Computed values

Within r2SCAN, vacancy-ordered double perovskite rubidium hexachlorotitanate (space group Fm-3m) is found to have a max. Γ phonon freq. (computed cell) of 329.5 cm⁻¹.
Within rSCAN, TaHfB2 (space group Amm2) (remark: doubtful: it includes the strain energy of another functional's geometry) is found to have a formation energy from the elements of -0.8 eV per atom.